Computed values

InGaZnO4 quenched into the amorphous state at 270 K ps⁻¹, O atom (bonded to 1 In and 2 Ga; 3.57 Å from the defect) at interstitial H (charge -1; as a hydroxyl; nearest metals Ga at 2.5 Å, Zn at 2.6 Å, Ga at 2.6 Å, In at 2.8 Å and Ga at 3.0 Å) by r²SCAN (remark: not checked against measurements; a learned potential made the glass; metals trap two of the electrons, and in HSE06 such forms are almost never as stable as charge +1; includes a lasting rearrangement of the glass; without the cell's charged background, about 0.2 eV higher per unit of positive charge; with the core hole its sign may differ) → initial-state O 1s binding-energy shift (relative to its element's mean in the defect-free film) 0.54 eV, initial-state O 1s binding-energy shift (relative to the same atom without the defect) 0.17 eV
In-Ga-Zn oxide (amorphous, 2:1:1 metal atomic ratio), O atom (bonded to 3 In and 1 Zn; 3.10 Å from the defect) at interstitial H (charge -1; as H on metal; nearest metals Zn at 1.6 Å, In at 1.8 Å, In at 3.2 Å, In at 3.4 Å and Ga at 3.5 Å) by r²SCAN (remark: not checked against measurements; a learned potential made the glass; usually not the lowest form at this charge; includes a lasting rearrangement of the glass; without the cell's charged background, about 0.2 eV higher per unit of positive charge; with the core hole its sign may differ) → initial-state O 1s binding-energy shift (relative to its element's mean in the defect-free film) 0.22 eV, initial-state O 1s binding-energy shift (relative to the same atom without the defect) 0.00 eV
In-Ga-Zn oxide (amorphous, 5:1:3 metal atomic ratio), O atom (bonded to 2 In and 1 Ga; 3.50 Å from the defect) at an O vacancy (charge +2; the missing O was bonded to 1 Ga and 2 Zn; nearest metals Zn at 2.4 Å, Zn at 2.5 Å, Ga at 2.7 Å, In at 2.9 Å and Ga at 3.4 Å) by r²SCAN (remark: not checked against measurements; a learned potential made the glass; without the cell's charged background, about 0.2 eV higher per unit of positive charge; with the core hole its sign may differ) → initial-state O 1s binding-energy shift (relative to its element's mean in the defect-free film) -0.46 eV, initial-state O 1s binding-energy shift (relative to the same atom without the defect) 0.11 eV
amorphous In-Ga-Zn oxide (In:Ga:Zn = 10:1:1), O atom (bonded to 2 In and 1 Ga; 3.94 Å from the defect) at an O vacancy (charge 0; the missing O was bonded to 3 In; nearest metals In at 1.7 Å, In at 2.1 Å, In at 2.1 Å, In at 3.1 Å and In at 3.6 Å) by r²SCAN (remark: not checked against measurements; a learned potential made the glass; with the core hole its sign may differ) → initial-state O 1s binding-energy shift (relative to its element's mean in the defect-free film) -0.45 eV, initial-state O 1s binding-energy shift (relative to the same atom without the defect) 0.04 eV